DFT results

Cr2NiAu intermetallic in P4/mmm, #123
functional: SCAN+rVV10
density of states within about 0.4 eV of the Fermi level: 0.911 states/eV per atom
spin polarisation near the Fermi level: -10.35 %
largest spin moment on one atom: 2.979 μB

CdCo2AsP in I4mm
functional: AM05
remark: doubtful: it includes the strain energy of another functional's geometry
formation energy: -0.24 eV per atom